First-principles data

Calculations on AuYSrS$_3$ (space group No. 12) with r²SCAN yield a wavenumber of the lowest-lying optical phonon at the Brillouin zone centre (negative if imaginary) of -118.1 1/cm.

With MACE-MPA-0 (machine-learned potential), we obtain for GaNi$_6$Co (space group No. 123) a wavenumber of the lowest-lying optical phonon at the Brillouin zone centre (negative if imaginary) of 136.3 1/cm.

Calculations on C$_{10}$H$_{10}$Cl$_6$IN$_2$P (space group No. 12) with PET-MAD-S 1.6+D3(BJ) (machine-learned potential) yield a wavenumber of the lowest-lying optical phonon at the Brillouin zone centre (negative if imaginary) of -32.25 1/cm.

With PET-OMat-S (machine-learned potential), we obtain for NbRuCu4 (space group F-43m) a wavenumber of the lowest-lying optical phonon at the Brillouin zone centre (negative if imaginary) of 106.9 1/cm.

Calculations on BiZn$_4$Se$_2$Cl (space group No. 139) with MACE-MPA-0 (machine-learned potential) yield a wavenumber of the lowest-lying optical phonon at the Brillouin zone centre (negative if imaginary) of -47.41 1/cm.

With PET-MAD-S 1.6 (machine-learned potential), we obtain for Be$_5$Cd$_3$Te$_8$ (space group No. 160) a wavenumber of the lowest-lying optical phonon at the Brillouin zone centre (negative if imaginary) of 18.35 1/cm.

Calculations on HfTa2CrC4 (space group C2/m) with PBEsol yield a wavenumber of the lowest-lying optical phonon at the Brillouin zone centre (negative if imaginary) of 112.7 1/cm.

Calculations on ZnRbK$_3$P$_2$ (space group No. 160) with PET-MAD-S 1.6 (machine-learned potential) yield a wavenumber of the lowest-lying optical phonon at the Brillouin zone centre (negative if imaginary) of 45.47 1/cm.

Calculations on Cr$_6$Zr$_7$ (space group No. 166) with MACE-MPA-0 (machine-learned potential) yield a wavenumber of the lowest-lying optical phonon at the Brillouin zone centre (negative if imaginary) of 49.62 1/cm.

With HSE06, we obtain for Pt$_4$Mo (space group No. 166) a wavenumber of the lowest-lying optical phonon at the Brillouin zone centre (negative if imaginary) of 39.60 1/cm.

Calculations on CH4N2O (space group P21212) (at 0.5 GPa) with rVV10 yield a wavenumber of the lowest-lying optical phonon at the Brillouin zone centre (negative if imaginary) of 98.69 1/cm.

With SevenNet-l3i5 (machine-learned potential), we obtain for Zn$_9$Te$_2$SeC$_9$ (space group No. 189) a wavenumber of the lowest-lying optical phonon at the Brillouin zone centre (negative if imaginary) of -161.5 1/cm.

With PBEsol, we obtain for NaNCO (space group No. 160) a wavenumber of the lowest-lying optical phonon at the Brillouin zone centre (negative if imaginary) of 116.8 1/cm, a mean electronic dielectric constant ε$_∞$ of 2.202, an orientationally averaged refractive index in the long-wavelength limit of 1.484 and a birefringence Δn (n$_e$ − n$_o$) of 0.262. Measurements on it find a refractive index of 1.389 (F5_1 type, at 589 nm, in the basal plane).

Calculations on Ga$_2$MnNiZn$_4$ (space group No. 123) with PBEsol (remark: not the ground state) yield a wavenumber of the lowest-lying optical phonon at the Brillouin zone centre (negative if imaginary) of -96.98 1/cm.

With rVV10, we obtain for BiSb3P4Se4 (space group P1) a wavenumber of the lowest-lying optical phonon at the Brillouin zone centre (negative if imaginary) of 27.07 1/cm.

With MACE-MPA-0 (machine-learned potential), we obtain for Ni$_5$Co$_2$Ru$_3$ (space group No. 166) a wavenumber of the lowest-lying optical phonon at the Brillouin zone centre (negative if imaginary) of 60.29 1/cm.

With PBEsol, we obtain for KNaTa2O6 (space group Amm2) a wavenumber of the lowest-lying optical phonon at the Brillouin zone centre (negative if imaginary) of 40.45 1/cm, a mean electronic dielectric constant ε$_∞$ of 5.409 and an orientationally averaged refractive index in the long-wavelength limit of 2.326.

With PET-OMat-S (machine-learned potential), we obtain for OsMn$_3$Y$_2$Si$_4$ (space group No. 115) a wavenumber of the lowest-lying optical phonon at the Brillouin zone centre (negative if imaginary) of 99.92 1/cm.

With rVV10, we obtain for CO$_2$ (space group No. 62) (pressurized to 4 GPa) (remark: doubtful: two programs disagree under rVV10) a wavenumber of the lowest-lying optical phonon at the Brillouin zone centre (negative if imaginary) of 63.89 1/cm.

With PBEsol, we obtain for FeCsF$_6$ (space group No. 148) a wavenumber of the lowest-lying optical phonon at the Brillouin zone centre (negative if imaginary) of 19.84 1/cm.

With PET-OMat-S (machine-learned potential), we obtain for GaCdHf$_4$N$_2$ (space group No. 187) a wavenumber of the lowest-lying optical phonon at the Brillouin zone centre (negative if imaginary) of 45.56 1/cm.

With PET-OMAD-S (machine-learned potential), we obtain for In$_2$Sc$_2$C (space group No. 166) a wavenumber of the lowest-lying optical phonon at the Brillouin zone centre (negative if imaginary) of 21.71 1/cm.

Calculations on Sc5Ir4Ga (space group P4/mmm) with PET-OMat-S (machine-learned potential) yield a wavenumber of the lowest-lying optical phonon at the Brillouin zone centre (negative if imaginary) of 54.46 1/cm.

Calculations on In$_2$AlMnCa (space group No. 123) with PET-OMat-S (machine-learned potential) (remark: not the ground state) yield a wavenumber of the lowest-lying optical phonon at the Brillouin zone centre (negative if imaginary) of 45.08 1/cm.

With MACE-MPA-0 (machine-learned potential), we obtain for B$_5$NPAs$_3$ (space group No. 44) a wavenumber of the lowest-lying optical phonon at the Brillouin zone centre (negative if imaginary) of 117.7 1/cm.

With r²SCAN, we obtain for Cs2AgCoCl6 (space group P-3m1) a wavenumber of the lowest-lying optical phonon at the Brillouin zone centre (negative if imaginary) of 40.44 1/cm.

With SevenNet-l3i5 (machine-learned potential), we obtain for Sc2Te (space group P63mc) a wavenumber of the lowest-lying optical phonon at the Brillouin zone centre (negative if imaginary) of 54.24 1/cm.

Calculations on MgLi$_2$GeTe$_4$ (space group No. 82) with WC yield a wavenumber of the lowest-lying optical phonon at the Brillouin zone centre (negative if imaginary) of 29.80 1/cm.

Calculations on CoY$_3$O (space group No. 127) with PBEsol yield a wavenumber of the lowest-lying optical phonon at the Brillouin zone centre (negative if imaginary) of 52.94 1/cm.

Calculations on Ta2MoFe (space group Fm-3m) with PBEsol yield a wavenumber of the lowest-lying optical phonon at the Brillouin zone centre (negative if imaginary) of 159.2 1/cm.

Calculations on Pb$_5$BaO$_6$ (space group No. 12) with MACE-MPA-0 (machine-learned potential) yield a wavenumber of the lowest-lying optical phonon at the Brillouin zone centre (negative if imaginary) of -182.8 1/cm.

With PET-MAD-S 1.6+D3(BJ) (machine-learned potential), we obtain for C$_{10}$H$_4$Br$_4$N$_2$ (space group No. 9) (pressurized to 2 GPa) a wavenumber of the lowest-lying optical phonon at the Brillouin zone centre (negative if imaginary) of 43.19 1/cm.